First-principles data

At the r2SCAN level, Y2Au4GaAl3 [P-4m2] shows a density of states at the Fermi level of 0.40 per eV per atom.
At the r²SCAN+U+rVV10 level, FrBiMnCl$_{6}$ [P312] shows a NN Mn–Cl separation of 2.55 Å, a NN Bi–Cl separation of 2.72 Å and a NN Fr–Cl separation of 3.51 Å.
At the r2SCAN level, Pd4Zn2GaGe [P4/mmm] shows a formation energy of -0.49 eV atom⁻¹.
According to r²SCAN+U+rVV10, CeMnI6 [P-31m] has a formation energy of -1.09 eV atom⁻¹.
According to r²SCAN+rVV10, K$_{2}$PdPo$_{2}$ [Immm] has an electric field gradient V$_{zz}$ at K of 1.16 ×10²¹ V/m², an electric field gradient asymmetry η at the potassium nucleus of 0.66, an absolute value of eQV_zz/h at the potassium nucleus of 1.69 MHz, a highest NQR transition frequency for K of 0.906 MHz, an electric field gradient V$_{zz}$ at Po of -67.7 ×10²¹ V/m² and an electric field gradient asymmetry η at the polonium nucleus of 0.17.
At the r²SCAN+U+rVV10 shifted to the HSE06 gap level, CsTmMnBr6 [P312] shows a long-wavelength index of refraction of 1.74, an ε$_{∞}$ of 3.03, an index of refraction n for 589 nm light of 1.77, a long-wavelength birefringence of 0.009, an optical birefringence at 589 nm of 0.011 and a V$_{d}$ of 31.
At the r2SCAN level, V$_{2}$InC [P6$_{3}$/mmc] shows a bulk modulus K of 166 GPa.
According to HSE06, Cd$_{3}$BeSe$_{4}$ [P$\bar{4}$3m] has a calculated minimum vertical gap between the valence and conduction bands of 2.12 eV, a calculated energy gap including spin-orbit interaction of 1.98 eV and a calculated direct band gap with SOC of 1.98 eV.
According to r2SCAN, Rb$_{2}$Np$_{2}$O$_{7}$ [Imma] has a formation energy of -2.88 eV atom⁻¹. As measured, Rb2Np2O7 (phase not stated) has a formation enthalpy of -2914 kJ/mol (298.15 K).
At the r²SCAN+rVV10 level, TlAgCu$_{2}$Br$_{4}$ [I222] shows a calculated direct band gap with SOC of 2.04 eV.
According to r2SCAN, Ra$_{2}$CaPoO$_{6}$ [Fm$\bar{3}$m] has an energy offset between the first and second valence bands of 0.00 eV.
According to r2SCAN, Sc4Ru2CuAl [R-3m] has an average volume per atom of 17.1 Å³ per atom.
According to r2SCAN, YNiP [P$\bar{6}$m2] has a bulk modulus K of 133 GPa.
At the r²SCAN+rVV10 level, La$_{2}$Bi$_{2}$TeSe [P4mm] shows an Im ε$_{inter}$ at ħω = 0.5 eV of 15, an Im ε$_{inter}$ at ħω = 0.75 eV of 8.8, an Im ε$_{inter}$ at ħω = 1 eV of 6.1, an Im ε$_{inter}$ at ħω = 1.25 eV of 4.1, an Im ε$_{inter}$ at ħω = 1.5 eV of 3.3 and an Im ε$_{inter}$ at ħω = 2 eV of 4.5.
At the r²SCAN+rVV10 level, FrMg4Bi2Sb [P4/mmm] shows a NN Mg–Bi separation of 2.88 Å, a NN Mg–Sb separation of 3.00 Å and a NN Fr–Bi separation of 4.11 Å.
According to r²SCAN+U+rVV10, CdCl2-type CoCl2 [R-3m] has an average spin moment per Co atom including induced moments of 3 μ_B.